First-principles data

At the r2SCAN level, clinopyroxene NaScGe2O6 shows a highest polar longitudinal optical phonon frequency of 936 cm-1. According to r²SCAN+rVV10, CdZnTe2 (#115) (at 300 kelvin) has a frequency at 50% cumulative lattice thermal conductivity of 31 cm-1 and a frequency at 90% cumulative lattice thermal conductivity of 72 cm-1. At the r2SCAN level, Ta3O7F (#65) shows an E_form of -3.1 eV atom⁻¹. According to HSE06, the sulfur 2p3/2 core state in SeS2 (selenium disulfide) (#1) has an electron binding energy with the valence band edge Ev taken as zero of 161.90 eV. At the r2SCAN level, Y3HfN4 (#65) shows an rms vibrational amplitude of yttrium along a single axis at T = 0 K of 0.032 Å, an rms vibrational amplitude of hafnium along a single axis at T = 0 K of 0.028 Å and an rms vibrational amplitude of nitrogen along a single axis at T = 0 K of 0.054 Å. According to r²SCAN with spin–orbit coupling, mobile electrons in BaAu2 (#191) (remark: The undoped crystal's own electrons and holes change the coefficient by 10 μV/K or more up to 10²¹ per cm³ at 300 K, up to 10²¹ at 600 K and up to 10²¹ at 900 K, and the second set's often at heavier doping and lower temperature too. Those values hang on the overlap, and on giving electrons and holes the same relaxation time. r2SCAN can close a real gap. HSE06 gives these bands no gap) has a Seebeck coefficient S at T = 600 K and doping concentration 1e+18 cm⁻³ of -13 μV/K, a Seebeck coefficient S at T = 600 K and doping concentration 1e+19 cm⁻³ of -13 μV/K, a Seebeck coefficient S at T = 600 K and doping concentration 1e+20 cm⁻³ of -13 μV/K and a Seebeck coefficient S at T = 600 K and doping concentration 1e+21 cm⁻³ of -12 μV/K. At the r²SCAN+rVV10 level, Ba2GeTe2Se2 (#11) shows a Ba-projected mean phonon frequency of 77 cm-1, a Ge-projected mean phonon frequency of 195 cm-1, a Te-projected mean phonon frequency of 82 cm-1 and a Se-projected mean phonon frequency of 133 cm-1. According to HSE06 with spin–orbit coupling, ThOSe (P4/nmm) has a thermoelectric power of the undoped crystal parallel to the a axis at 900 K of -157 μV/K and a thermopower S (undoped, c direction, 900 K) of -4 μV/K. At the r2SCAN level, SrNbVO6 (#143) (remark: without LO-TO splitting) shows a maximum zone-center phonon frequency (no LO-TO splitting) of 814 cm-1. According to r²SCAN+U and HSE06, AgNi2RuO6 (#146) has a largest thickness-shear coupling k² of 1.0 %, a maximum clamped-film piezoelectric constant e31,f of 0.62 C/m2 and a highest figure of merit for piezoelectric energy harvesting of 1.6 GPa. According to r2SCAN, LaAuOS (#67) (at 600 kelvin) has a frequency at 50% cumulative lattice thermal conductivity of 54 cm-1 and a frequency at 90% cumulative lattice thermal conductivity of 337 cm-1. According to r²SCAN+U, BaVO3 (#1) has an RMS atomic displacement (Ba, a axis, 298 K) of 0.077 Å, a square root of the b-axis mean-square displacement of Ba at 298 K of 0.076 Å, a √⟨u_c²⟩ of Ba at 298 K of 0.087 Å, an RMS atomic displacement (V, a axis, 298 K) of 0.070 Å, a square root of the b-axis mean-square displacement of V at 298 K of 0.073 Å and a √⟨u_c²⟩ of V at 298 K of 0.066 Å. According to r2SCAN, CuAuGa2O4 (#187) has a largest thickness-shear coupling k² of 0.0 %, a maximum clamped-film piezoelectric constant e31,f of 0.07 C/m2 and a highest figure of merit for piezoelectric energy harvesting of 0.04 GPa. According to r2SCAN, Cu3AsSe2S2 (#5) has an atomic volume of 20 Å^3/atom. According to r²SCAN+U and HSE06, Mg2CoF6 (#146) has a ν of the strongest IR band of 417 cm-1, an IIR of the strongest band of 836 km/mol, a combined IR intensity of all vibrational modes of 2249 km/mol and a highest polar longitudinal optical phonon frequency of 595 cm-1. At the r2SCAN level, BaCuMnS3 (#63) (remark: has imaginary modes) shows a min. phonon freq. (imag. as negative) of -50 cm-1 and an ω_max of 320 cm-1. At the r2SCAN level, KGe3TaO9 (#188) shows a NLO coefficient d_powder of 0.15 pm/V, a d_max for E(2ω) ∥ E(ω) of 0.21 pm/V and a Miller's ratio of 0.018 pm/V. According to HSE06, SrCu2O2 (I41/amd) has a high-frequency dielectric constant ε∞ of 4.75, an index of refraction of 2.18, an optical birefringence of 0.044, a R (below Eg) of 0.137 and an αe of 9.67 Å³ per formula unit. According to r2SCAN, RhPSe (#198) (at 600 kelvin) has a third- to second-order force ratio F3/F2 in percent at classical thermal displacements of 15, a percentage contribution of four-phonon processes to the scattering of heat-carrying phonons of 4 and a wave-like tunneling share of κL in percent of 1. At the r²SCAN+U level, doubly ordered perovskite NaHoNiWO6 (at 600 kelvin) shows a frequency at 50% cumulative lattice thermal conductivity of 50 cm-1 and a frequency at 90% cumulative lattice thermal conductivity of 163 cm-1. At the r²SCAN+rVV10 level, Sr3InP3 (#62) shows an RMS atomic displacement (P, a axis, 298 K) of 0.099 Å, a square root of the b-axis mean-square displacement of P at 298 K of 0.091 Å and a √⟨u_c²⟩ of P at 298 K of 0.102 Å. At the r2SCAN level, ZnBeS2 (#122) shows an rms vibrational amplitude of zinc along a single axis at T = 0 K of 0.045 Å, an rms vibrational amplitude of beryllium along a single axis at T = 0 K of 0.067 Å and an rms vibrational amplitude of sulfur along a single axis at T = 0 K of 0.047 Å. According to r2SCAN, alpha-formamidinium tin iodide (#38) (remark: has imaginary modes) has a min. phonon freq. (imag. as negative) of -153 cm-1, an ω_max of 3633 cm-1 and a maximum ωLO(Γ) of 3633 cm-1. According to r²SCAN with spin–orbit coupling, mobile electrons in HgZnS2 (#8) has a max. power factor/τ (T = 300 K) of 1.3 ×10¹⁰ W/(m K² s), a max. power factor/τ (T = 600 K) of 3.6 ×10¹⁰ W/(m K² s) and a max. power factor/τ (T = 900 K) of 6.6 ×10¹⁰ W/(m K² s). According to r2SCAN, LaScNi2Si2 (#164) has a r.m.s. band velocity at the Fermi level of 0.49 ×10⁶ m/s, a ħω_ln of 16 meV, an Allen–Dynes root-mean-square phonon frequency ω2 of 20 meV, a λ⟨ω²⟩ of 150 meV², a λ-weighted median phonon energy of 14 meV and a ħω_max of 45 meV. At the r2SCAN level, Li2ZnCl4 (lithium tetrachlorozincate) (#227) shows an ω_max of 368 cm-1, a maximum ωLO(Γ) of 368 cm-1, a mean phonon frequency of 185 cm-1, a θD (from mean phonon frequency) of 355 K, a largest gap in the phonon spectrum of 8 cm-1 and an energy of zero-point lattice vibrations of 34.4 meV/atom. At the r2SCAN level, alpha-Ba2ZrF8 (at 300 kelvin) shows a frequency at 50% cumulative lattice thermal conductivity of 45 cm-1 and a frequency at 90% cumulative lattice thermal conductivity of 219 cm-1. At the r2SCAN level, Sr7CaRh2O12 (#155) (remark: without LO-TO splitting) shows a maximum zone-center phonon frequency (no LO-TO splitting) of 572 cm-1. According to r2SCAN, CsCl-type HfRh (remark: without LO-TO splitting) has a maximum zone-center phonon frequency (no LO-TO splitting) of 143 cm-1. At the r²SCAN+rVV10 and r²SCAN level, BaHgS2 (#26) shows an elastic modulus c11 of 72.7 GPa, an elastic modulus c12 of 30.0 GPa, an elastic modulus c13 of 26.3 GPa, an elastic modulus c22 of 64.1 GPa, an elastic modulus c23 of 33.1 GPa and an elastic modulus c33 of 66.9 GPa. According to r2SCAN, SrRu2O6 (#193) (at 300 kelvin) has a median MFP of heat-carrying phonons of 25 nm, a median velocity of the phonons responsible for heat conduction of 2.6 km s⁻¹ and a median τ of heat-carrying phonons of 9.6 ps. According to r2SCAN, Bi(CO3)F (#189) has a maximum electronic contribution to the Pockels coefficient of 0.54 pm/V.